Simulation summary

Task: estimate the r2SCAN meta-GGA result for an O atom (bonded to 2 In and 1 Zn; 3.09 Å from the defect) at interstitial H (charge -1; as H on metal; nearest metals Ga at 1.6 Å, Zn at 2.4 Å, In at 2.7 Å, In at 3.3 Å and In at 3.3 Å) in amorphous oxide with a metal composition of In:Ga:Zn = 2:1:1 (remark: such values missed their lab check; a learned potential made the glass; usually not the lowest form at this charge).
Answer: quadrupole coupling C_Q of ¹⁷O 5.38 MHz and field-gradient asymmetry η 0.43

Task: estimate the PBE0-D3(BJ) result for the gas-phase reaction Si(NEt2)4 + H2O → Si(NEt2)3(OH) + HNEt2.
Answer: magnitude of the transition state's imaginary frequency 544 cm-1, O-H distance in the transition state (breaking bond) 1.308 Å, Si-N distance in the transition state (breaking bond) 1.915 Å, N-H distance in the transition state (forming bond) 1.162 Å and Si-O distance in the transition state (forming bond) 2.170 Å

Q: What does HSE06 hybrid DFT give for LaIrAs (I4₁md) (r2SCAN structure)?
A: The mean Fermi velocity is 5.14 ×10⁵ m/s.

Q: What does r2SCAN+rVV10 give for Zr-doped layered hexagonal AlN with charge-compensating cation vacancies (Zr on 12.5%, vacancies on 4.17% of cation sites), layers held flat (stress-free, one quasi-random Al40Zr6N48 cell)?
A: The mean Bader charge of Al is 2.52 e, the mean Bader charge of Zr is 2.32 e and the mean Bader charge of N is -2.39 e.

Task: estimate the r2SCAN+rVV10//rev-vdW-DF2 result for the reaction Ni(CH2CHCH2)(Cp)* → Ni(Cp)* + CH2CHCH2* on Ni-terminated δ-Ni2Si(100) (axes b < a < c) (remark: the same calculation in rev-vdW-DF2 missed its lab check; the saddle is mainly another motion than the bond's breaking).
Answer: activation barrier from the adsorbed reactant 0.22 eV and energy of the transition state relative to the gas-phase reactant -3.35 eV

Q: What does RPBE give for Ge (Fd3̄m) (under a constant hydrostatic pressure of 4 GPa, in tension along [100], other stresses relaxed, stress and strain counted from the hydrostatic state)?
A: The true tensile stress (at 1% tensile strain) is 0.90 GPa, the true tensile stress (at 2.5% tensile strain) is 2.30 GPa, the true tensile stress (at 5% tensile strain) is 4.61 GPa, the true tensile stress (at 7.5% tensile strain) is 6.89 GPa, the true tensile stress (at 10% tensile strain) is 9.10 GPa and the true tensile stress (at 12.5% tensile strain) is 11.0 GPa.

Task: estimate the ωB97M-V//ωB97X-D3(BJ) result for the electron-impact fragmentation of CH₂FI gas into the cation CHFI⁺ and the atomic anion H⁻ (remark: not checked against measurements).
Answer: thermochemical threshold energy at 0 K 11.51 eV

Task: estimate the RPBE//r2SCAN+rVV10 result for the reaction AsH2C(CH3)3(g) → AsHC(CH3)3* + H* (dissociative adsorption) at two neighbouring rebonded atoms at a step's foot (bare Si and bare Si) on Si(001)-(2×1) with SB steps having rebonded edges and H passivation away from the reaction site (4.73 nm² cell) (remark: not checked against measurements).
Answer: adsorption energy before reaction (negative if bound) -0.45 eV and reaction energy (from the separated reactants to the product) -1.97 eV

Q: What does ωB97M-V//ωB97X-D3(BJ) give for the gas-phase ion-pair formation e⁻ + WOCl4(SMe2) → WOCl3(SMe2)⁺ + Cl⁻ + e⁻ (remark: not checked against measurements)?
A: The thermochemical threshold energy at 0 K is 6.46 eV.

Task: estimate the rev-vdW-DF2 result for N in place of one Si atom 0.6 Å below the Si-terminated hexagonal MoSi2(10-11) surface (N relaxes off the site) (remark: this method missed its lab check on pure metals; metastable, as a structure with a displaced host atom lies over 1 eV lower).
Answer: substitution energy (N taken from gaseous NH3 minus 3/2 H2, Si returned to solid Si) 1.82 eV and segregation energy (from the like site 4.5 Å deep, negative if this site is favored) -1.70 eV

Task: estimate the PBE0-D3(BJ) result for gaseous Sr(iPr-fmd)2 (iPr-fmd: N,N'-diisopropylformamidinato).
Answer: Sr-N distance (centre to ligand) 2.483 Å, intrinsic atomic orbital charge on the central Sr 1.77 e and Bader charge on the central Sr 1.64 e

Task: estimate the r2SCAN-D4//ωB97X-D3(BJ) result for the gas-phase ion-pair formation e⁻ + GeMe3I → GeMe2I⁺ + CH3⁻ + e⁻ (remark: not checked against measurements).
Answer: thermochemical threshold energy at 0 K 10.02 eV

Task: estimate the r2SCAN meta-GGA result for an O atom (bonded to 2 Ga and 1 Zn; 2.87 Å from the defect) at interstitial H (charge -1; as a hydroxyl; nearest metals Zn at 2.5 Å, Zn at 2.6 Å, Zn at 2.7 Å, Ga at 2.8 Å and Ga at 2.8 Å) in amorphous oxide with a metal composition of In:Ga:Zn = 1:3:6 (remark: such values missed their lab check; a learned potential made the glass; metals trap two of the electrons, and in HSE06 such forms are almost never as stable as charge +1; the sign means little, as η is near 1).
Answer: quadrupole coupling C_Q of ¹⁷O 5.31 MHz and field-gradient asymmetry η 0.95

Q: What does LAK on r2SCAN geometries give for an O atom (bonded to 2 In and 2 Zn; 3.28 Å from the defect) at interstitial H (charge +1; as a hydroxyl; nearest metals Zn at 2.4 Å, In at 2.5 Å, Zn at 2.8 Å, Zn at 2.9 Å and Ga at 3.2 Å) in low-density amorphous InGaZnO₄ (4.75 g/cm³) (remark: such values missed their lab check; a learned potential made the glass; includes a lasting rearrangement of the glass)?
A: The quadrupole coupling C_Q of ¹⁷O is 1.83 MHz.

Q: What does PBEsol on r2SCAN+rVV10 geometries give for TiO₂ in the rutile structure with Zr occupying 1 of the Ti sites in 8 formula units ((110) film clamped to the lattice of SnO2, space group Cm, the ideal rutile cell's axes a ≤ b) (remark: this method missed its lab check; functionals give different space groups; for one orientation of the dopants)?
A: The optical permittivity along a is 6.46, the optical permittivity along b is 6.46 and the optical permittivity along c is 7.20.

Q: What does B2GP-PLYP-D3(BJ)//ωB97X-D3(BJ) give for the gas-phase dissociative electron attachment e⁻ + RuCpMe(CO)2 → RuMe(CO)2⁻ + Cp (remark: not checked against measurements)?
A: The thermochemical threshold energy at 0 K is 2.21 eV.

Task: estimate the PBEsol ΔSCF on r2SCAN+rVV10 geometries result for an F atom (in CF; bonded to C) of reacted CF2 (split into CF (on Ru) and F (on Ru)) on Ru(0001) surface with a 1/4 ML p(2×2) oxygen adlayer in hcp hollow sites (coverage 0.99 per nm²) (remark: not checked against measurements; other products may be lower).
Answer: core-level F 1s binding-energy shift (relative to F bonded to C in gaseous CF2, after adding the adsorbate-free surface's work function) -4.39 eV

Task: estimate the DFT-LDA result for polar orthorhombic (Pca21) HfO₂ with Y on 6.25% of the cation sites and compensating vacancies on 1.56% of the O sites ((111) film at 0% biaxial strain, one quasi-random Hf30Y2O63 cell, single domain, axis 1 the long one and 3 along the polarization as counted from fluorite) (remark: not checked against measurements).
Answer: piezoelectric constant d33,f of a clamped film (along its normal) -1.35 pm/V

Q: What does HSE06 on r2SCAN+rVV10 geometries give for a T-phase (P42/nmc) HfO₂ (110) film with 6 layers of metal ions and vacuum on both sides (indexed on a 3.6 × 3.6 × 5.2 Å cell, with 1 × (O added as a peroxide) on each face per 26 Å² cell) (remark: not checked against measurements; it may have no barrier to the lower form; only metastable; the k-mesh can miss a band edge)?
A: The electron affinity (from the bulk band edge, mean of both faces) is 2.51 eV.

Task: estimate the rev-vdW-DF2//r2SCAN+rVV10 result for the reaction O-H* + MoO2Cl2 → O-MoO2Cl* + HCl at a full inhibitor layer of hexanethiol (bound by HexSH + OH* → C6H13S* + H2O; 4.5 per nm²), less one molecule per cell, on amorphous Al2O3 with 7.2 OH per nm² (1.11 nm² cell) (remark: not checked against measurements; one patch of a glass that a learned potential made; the separated products may be too high; the slab has a lower form).
Answer: reaction energy (from the separated reactants to the separated products) 0.43 eV

Task: estimate the r2SCAN ΔSCF on r2SCAN+rVV10 geometries result for an F atom (bonded to Zr of the surface; F-surface Zr 1.99 Å; one of 2 alike) of reacted NF3 (split into NO (with O from the slab, with no bond to the surface) and 3 × F (on Zr)) on hydroxylated (1̄11) surface of monoclinic ZrO₂ with 4.5 bridging OH groups per nm² (coverage 0.75 per nm²) (remark: its lab check passed, but had no case like this; other products may be lower).
Answer: core-level F 1s binding energy (from the vacuum level of the adsorbate-free surface, calibrated to one measured line) 688.52 eV

Q: What does r2SCAN meta-GGA give for interstitial F at the Σ5 (310)[001] symmetric tilt grain boundary in CsCl-type NiAl (one solute atom per 0.78 nm²) (remark: not checked against measurements)?
A: The segregation energy from an interstitial site in bulk NiAl (negative if bound) (most stable site) is -2.26 eV.

Task: estimate the HSE06 hybrid DFT result for the Mg_Al substitutional defect in an Ru(0001)/amorphous Al₂O₃/Ru(0001) metal-insulator-metal stack (2.4 Å from the electrode's outer plane at interface 1, at a site bonded to 3 O + 2 Ru, 10.5×10¹³ per cm²) (remark: one site in one model; run without spin; only its sign was checked against measurements).
Answer: shift of the electron barrier (positive if the effective work function rises) 0.29 eV

Task: estimate the collision-limit rate theory on PBE0-D3(BJ)//ωB97X-D3(BJ) result for the gas-phase ligand exchange CoCp(CO)2 + AlH3 → CoH(CO)2 + AlH2Cp (remark: not checked against measurements; no saddle was found, and the real rate may be far lower; one step's saddle wasn't found in DFT; needs a change of spin, so may be far slower).
Answer: log10 of an upper bound on the rate constant in cm³ molecule⁻¹ s⁻¹ (100 °C, triplet path, high-pressure limit) -22.2, log10 of an upper bound on the rate constant in cm³ molecule⁻¹ s⁻¹ (200 °C, triplet path, high-pressure limit) -18.7, log10 of an upper bound on the rate constant in cm³ molecule⁻¹ s⁻¹ (300 °C, triplet path, high-pressure limit) -16.4 and log10 of an upper bound on the rate constant in cm³ molecule⁻¹ s⁻¹ (400 °C, triplet path, high-pressure limit) -14.8